A neutral native Fr interstitial in Fr$_2$PtTe$_2$ (Immm) (35-atom cell, μ$_i$ = μ$_i$(pure element)) was studied in r2SCAN, where its ΔE$_f$ equals 1.90 eV.

A Si atom occupying an As lattice site in MgZnSn$_2$As$_4$ (I$\bar{4}$) (site fraction 1/16) was studied in HSE06 (remark: doubtful: it includes the strain energy of another functional's geometry), where its ΔE$_{sub}$ equals 2.04 eV.